a-SiO2 (4.1 Si-CH3/nm²), C atom (in a molecule with no bond to the surface; bonded to 4 C) of intact adsorbed dicobalt hexacarbonyl tert-butylacetylene, areal coverage of 0.69 per square nanometer; PBEsol ΔSCF on r2SCAN+rVV10 geometries (remark: its lab check passed, but had no case like this; one small patch, and a learned potential made the glass); C 1s BE (vs. E_vac of the adsorbate-free surface, one-point calibration to experiment): 290.31 eV